DFT results

compound; symmetry; functional; result
WCa2K3O6; C2/m, no. 12; HSE06; calculated direct gap E_g^dir 1.75 eV
PbSrTe2; P4/mmm, no. 123; r²SCAN+rVV10; volume 36 Å3/atom
CoSn2O5; Cmcm; r²SCAN+U; "elastic modulus c44 65.8 GPa; elastic modulus c55 65.0 GPa; elastic modulus c66 35.3 GPa"
Ga3La2Ca; P4/mmm, no. 123; r²SCAN; "unscreened plasma energy of the conduction electrons 3.81 eV; lowest unscreened intraband plasma energy over electric-field directions 3.62 eV; energy of the lowest plasmon mode 11.29 eV; −Re(ε)/Im(ε) at a wavelength of 633 nm 0.24; opaque-surface solar absorptance α_sol 38 %; visible light transmission (VLT) through a 10 nm film 20 %"
Al2MnY; Cmcm, no. 63; r²SCAN; "spectral width of the hyperbolic regime 0.00 eV; absorptive part ε_2 of the interband dielectric function averaged from 800 to 2500 nm 24"
SnN2S2; C2/m, no. 12; r²SCAN+rVV10; "elastic modulus c11 88.2 GPa; elastic modulus c12 23.0 GPa; elastic modulus c13 4.1 GPa; elastic modulus c22 87.4 GPa; elastic modulus c23 4.5 GPa; elastic modulus c33 13.3 GPa"
Al5Ni4V; P4/mmm, no. 123; r²SCAN; "vanadium 3d density of states at the Fermi energy per eV per vanadium atom 0.64; nickel 3d density of states at the Fermi energy per eV per nickel atom 0.40; aluminum 3p density of states at the Fermi energy per eV per aluminum atom 0.19"
CsNaLiBr3; Cmcm; r²SCAN+rVV10; energy offset between the first and second valence bands 0.00 eV
La5SbTe4; I4/mmm, no. 139; r²SCAN+rVV10; "unscreened plasma energy of the conduction electrons 4.33 eV; lowest unscreened intraband plasma energy over electric-field directions 4.01 eV; energy of the lowest plasmon mode 10.63 eV; opaque-surface solar absorptance α_sol 58 %; visible light transmission (VLT) through a 10 nm film 64 %; spectral width of the hyperbolic regime 0.00 eV"
ZnBa2TeSe5; Cmc2_1, no. 36; HSE06; "calculated direct gap E_g^dir 0.82 eV; calculated band gap in the presence of spin-orbit coupling 0.68 eV; calculated minimum direct band gap with spin-orbit coupling 0.70 eV"
Al4Ga4Ba3; Immm, no. 71; r²SCAN; volume 26 Å3/atom
UCa2Rb3S6; C2/m, no. 12; r²SCAN+rVV10; "m_e* at 16° from a 5.8 m₀; b-axis electron effective mass 7.0 m₀; effective electron mass at 16° to the ab-plane normal 11 m₀"
RhPd2Ge; Fmmm, no. 69; r²SCAN; "EFG tensor eigenvalue V_zz for Rh 3.83 ×10²¹ V/m²; η_Q(Rh) 0.97; EFG tensor eigenvalue V_zz for Ge -7.86 ×10²¹ V/m²; η_Q(Ge) 0.54; absolute value of the nuclear quadrupole coupling constant of germanium 37.2 MHz; highest nuclear quadrupole resonance frequency of germanium 6.06 MHz"
ZnBiCl5; C2/c, no. 15; r²SCAN+rVV10; "absolute value of the nuclear quadrupole coupling constant of zinc 6.18 MHz; highest nuclear quadrupole resonance frequency of zinc 1.81 MHz"
SrXe3F18P2; C2/m, no. 12; r²SCAN+rVV10; "⟨q_Bader⟩(Sr) 1.77 e; ⟨q_Bader⟩(P) 3.99 e; ⟨q_Bader⟩(Xe) 1.30 e; ⟨q_Bader⟩(F) -0.76 e"
In4PtIrLa2; Amm2, no. 38; r²SCAN; ρ × λ (worst axis) 20.3 ×10⁻¹⁶ Ω m²